Computed values

At the MACE-MPA-0 (machine-learned potential) level, the (1 0 0) face of tetragonal ScZrTiAl in P4/nmm (film 10.4 angstroms in thickness) shows a surface energy of 1.4 J/m2.